Simulation summary

Crystal & Space group & System & Theory & Result \\
\hline
SrMgH$_{4}$ & Cmc2$_{1}$, orthorhombic & - & r2SCAN+rVV10 & volume 12.2 Å³ per atom \\
AgCu$_{3}$NiTa$_{3}$O$_{12}$ & R$\bar{3}$, rhombohedral & temperature: 300 & Boltzmann equation in PET-OMat, on a structure that the potential relaxed and DFT didn't & share of the lattice thermal conductivity that is tunnelling between modes at 300 K by the Boltzmann equation in a learned potential 15.08 %; share of the heat-carrying phonons' scattering that is by four-phonon collisions at 300 K by the Boltzmann equation in a learned potential 11.0 %; free path beyond which half of the heat is carried at 300 K by the Boltzmann equation in a learned potential 9.0 nm; lattice thermal conductivity along a at 300 K by the Boltzmann equation in a learned potential 3.85 W/(m K); lattice thermal conductivity along b at 300 K by the Boltzmann equation in a learned potential 3.85 W/(m K); lattice thermal conductivity along c at 300 K by the Boltzmann equation in a learned potential 4.22 W/(m K) \\